- Ag2Mg2Sr (space group I4/mmm): r2SCAN incompressibility 43 GPa
- IrCr (space group P4/mmm): GAM (remark: doubtful: a missing or small moment may come from starting with too little spin, or none) incompressibility 287 GPa
- W5Mn (space group Cmmm), opposite spins on successive (110) layers: PBEsol average DOS within approximately ±0.4 eV of the Fermi level 0.783 states/eV per atom, largest local magnetic moment (spin contribution) 1.123 Bohr magnetons
- cubic SrTiO3 (space group Pm-3m), +3% shear strain between [001] and [110]: r2SCAN hole eff. mass (directional harmonic avg.) 1.179 m₀, median energy of optical excitations 6.207 eV, strain energy Es 4.104 meV atom⁻¹, shear stress τ 3.652 GPa
- Mo3Re2V2 (space group C2/m): PBEsol E_form -0.14 eV atom⁻¹
- TaTi3Si4C8 (space group R3m), at 6 GPa: HSE06 average volume per atom 11.4 Å³/atom
- chalcopyrite CuGaS2 (space group I-42d), -2% uniaxial strain along [110]: PBEsol+D3 calculated direct band gap 0.785 eV; vs lab value: unstrained CuGaS2 (I-42d): band gap = 2.43 eV
- MgY3Al2 (space group P4/mmm): PET-MAD-S 1.6 (machine-learned potential) lowest Γ-point phonon frequency excluding acoustic modes (imaginary reported as negative) 93.49 cm-1
- Ba2MnSe4 (space group Fmmm), -1% uniaxial strain along [100]: r2SCAN (remark: not the ground state) net magnetization 0.00 Bohr magnetons per atom
- CdI2-type hafnium(IV) telluride, (0001) plane strained biaxially by -2.4%: rev-vdW-DF2 average volume per atom 28.9 Å³/atom
- trizinc dinitride (space group P63/mmc): LDA elastic stiffness coefficient c44 65.41 GPa, Voigt-Reuss-Hill Poisson ratio ν_VRH 0.328, longitudinal acoustic velocity (polycrystalline average) 6.209 km s⁻¹, transverse wave speed cT in a polycrystalline solid 3.145 km s⁻¹, Debye characteristic temperature from elastic data 469.4 K
- ordered Zr0.5Ti0.5Ag4 (space group C2/m): r2SCAN incompressibility 110 GPa
- V2Ti2CN3 (space group Cmmm): PBEsol E_form -1.40 eV atom⁻¹
- Ca2SbTaO6 (space group R-3), pressurized to 6 GPa: r2SCAN calculated Eg 1.53 eV
- Cr3B4 (space group Immm), pressurized to 8 GPa: PBEsol average DOS within approximately ±0.2 eV of the Fermi level 0.619 states/eV per atom
- HgCd4SeTe4 (space group Cm), at 4.5 GPa: HSE06 cell length a 23.14 Å, lattice parameter b 4.458 Å, lattice constant c 6.269 Å, ρ_calc 6.614 g/cc, nearest-neighbor distance averaged over all atoms 2.687 Å, average of the 4 shortest interatomic distances from the Cd site 2.719 Å